DFT results

gaseous TaO(NH2), name: amidooxotantalum
functional: ωB97M-V//ωB97X-D3(BJ)
remark: spin-contaminated
2S+1 (ground state): 1

gaseous MoBr2⁻, anion of: molybdenum dibromide
functional: ωB97M-V//ωB97X-D3(BJ)
2S+1 (ground state): 6

gaseous Fe(C2H4)(CO)3⁻, anion of: tricarbonyl(ethylene)iron
functional: ωB97M-V//ωB97X-D3(BJ)
2S+1 (ground state): 2

gaseous W(NO)⁺, cation of: nitrosyltungsten
functional: ωB97M-V//ωB97X-D3(BJ)
remark: a ground state's spin is unsure
2S+1 (ground state): 5

gaseous W(OSiF(OSiH3)2)Cl4
functional: ωB97M-V//ωB97X-D3(BJ)
multiplicity of the electronic ground state: 2

gaseous Co(tmeda)Cl, tmeda: tetramethylethylenediamine
functional: ωB97M-V//ωB97X-D3(BJ)
multiplicity of the electronic ground state: 3

gaseous Hf(NMe2)(OH)⁻, anion of: (dimethylamido)(hydroxo)hafnium
functional: ωB97M-V//ωB97X-D3(BJ)
2S+1 (ground state): 2

gaseous [RhCl(cod)]2, cod: 1,5-cyclooctadiene
functional: ωB97M-V//PBE0-D3(BJ)
ground-state 2S+1: 1

gaseous Ta(NtBu)⁺, cation of: (tert-butylimido)tantalum
functional: ωB97M-V//ωB97X-D3(BJ)
remark: a ground state's spin is unsure; spin-contaminated
2S+1 (ground state): 1

gaseous IrO2Cl2⁺, cation of: dichlorodioxoiridium
functional: ωB97M-V//ωB97X-D3(BJ)
2S+1 (ground state): 1

gaseous In(OH2)⁻, in loosely held pieces, anion of: aquaindium
functional: ωB97M-V//ωB97X-D3(BJ)
2S+1 (ground state): 3

gaseous Rh(NMe2)2, name: bis(dimethylamido)rhodium
functional: ωB97M-V//ωB97X-D3(BJ)
2S+1 (ground state): 2